At the r²SCAN level, a (001) surface slab of CrW (about 13 Å thick ({110} on the underlying cubic axes), with Ti for the outermost Cr) shows a calculated band gap Eg of 0.0 eV.

At the HSE06 level, PdFr₂Br₆ in No. 225 shows a calculated band gap Eg of 1.9 eV.

At the LDA level, BiAlPb₂O₆ in No. 225 shows a calculated band gap Eg of 0.2 eV.

At the LDA level, CuScSSe(100) in No. 12 (18.6 Å film) shows a calculated band gap Eg of 0.7 eV.

At the AM05 level, GaIn₂P₂As(112̄0) in No. 164 (9.5 Å film) shows a calculated band gap Eg of 0.0 eV.

At the HSE06 level, Ti₃CN₂ in No. 63 shows a calculated band gap Eg of 0.0 eV.

At the r2SCAN+D3(BJ)-ATM level, ordered Ba₂Si₀.₅Ge₀.₅ in No. 166 shows a calculated band gap Eg of 0.2 eV.

At the HSE06 level, FeLiCs₂Cl₆(110) in No. 225 (14.1 Å film) (remark: not the ground state) shows a calculated band gap Eg of 2.9 eV.

According to HSE06, the (11-20) surface of MgYAlGe2 in P3m1 (4.2 Å film) has a calculated band gap Eg of 1.0 eV.

According to HSE06, NaLiBe2As2 in P-3m1 has a calculated band gap Eg of 2.0 eV.

According to HSE06, Ni₂CoTe₂ in No. 72 has a calculated band gap Eg of 0.0 eV.

According to HSE06, In₃RhIr₂Zr₃ in No. 189 has a calculated band gap Eg of 0.0 eV.